First-principles data

| Crystal | Symmetry | Method | Result |
|---|---|---|---|
| Na₅AgAs₂ | C2/m, no. 12 | PET-OMat-S (machine-learned potential) | mean atomic volume 24.4 Å3/atom |
| VB | Pnma, no. 62 | r2SCAN-L | electronic density of states near the Fermi level (within about 0.4 eV) 0.304 states/eV per atom |